Calculated properties

| Compound | System | Method | Remark | Highest phonon wavenumber at q = 0 (without LO–TO splitting) [cm-1] |
|---|---|---|---|---|
| ordered Hf0.5Zr0.5Se2 | nanosheet | PET-OMat-S (machine-learned potential) | without LO-TO splitting | 238 |